We ran LAK on r2SCAN geometries on a Ga atom (neighbours O at 1.89, 1.91, 1.93, 1.99 and 2.09 Å; nearest metal Ga at 2.94 Å; 4.52 Å from the defect) at an O vacancy holding one H (charge 0; as H on metal; the missing O was bonded to 3 Ga; nearest metals Ga at 1.8 Å, Ga at 2.1 Å, Ga at 2.1 Å, In at 3.2 Å and Ga at 3.4 Å) in amorphous In-Ga oxide (In:Ga = 1:5) (remark: a learned potential made the glass; it may ionize in a larger cell; this form is never the stable one in HSE06) and found that its s-projected atomic spin population (PAW sphere) is 0.006 electrons, its np↑ − np↓ within the atomic PAW sphere is 0.005 electrons and its d-projected spin population within the atomic PAW sphere is 0.001 electrons.

We ran HSE06+D3(BJ)//r2SCAN+rVV10 on Mn_4 on bare wz-ZnO(10-10) (lowest form found, unreacted with the surface) (remark: the same calculation in r2SCAN+rVV10 missed its lab check; rests on an intact structure that is metastable against reacting with the surface; the program warned about an electronic state) and found that its average binding energy per atom of the supported cluster, free-atom reference (positive = bound) is 2.16 eV and its energy cost of dividing into two surface-bound clusters with 2 and 2 atoms is 0.15 eV.

When lithium at a substitutional site (Li(Re)) in rhenium (P63/mmc, no. 194) is calculated with RPBE on r2SCAN geometries (remark: not checked against measurements), the heat of solution of Li from bulk lithium is 1.46 eV.

When an In atom (bonded to 6 O; 3.95 Å from the defect) at interstitial H (charge -1; as a hydroxyl; nearest metals In at 2.6 Å, Zn at 2.6 Å, In at 2.6 Å, In at 2.9 Å and Zn at 2.9 Å) in amorphous indium-zinc oxide (1:1 In:Zn) is calculated with DFT (r2SCAN) (remark: not checked against measurements; a learned potential made the glass; metals trap two of the electrons, and in HSE06 such forms are almost never as stable as charge +1; includes a lasting rearrangement of the glass; without the cell's charged background, about 0.2 eV higher per unit of positive charge; with the core hole its sign may differ), the initial-state chemical shift of the In 1s binding energy from its mean in the defect-free film is -0.16 eV and the initial-state In 1s core-level shift (CLS) from the same atom's binding energy in the pristine structure is 0.16 eV.